First-principles data

HSE06 on r2SCAN geometries gives an O atom (bonded to 2 In and 2 Zn; 3.27 Å from the defect) at an O vacancy holding one H (charge +1; as H on metal; the missing O was bonded to 3 In; nearest metals In at 2.0 Å, In at 2.2 Å, In at 2.3 Å, Ga at 3.2 Å and Zn at 3.6 Å) in InGaZnO4 (amorphous, low density, 4.75 g/cm³) (remark: such values missed their lab check; a learned potential made the glass) a quadrupole coupling C_Q of ¹⁷O of -3.12 MHz.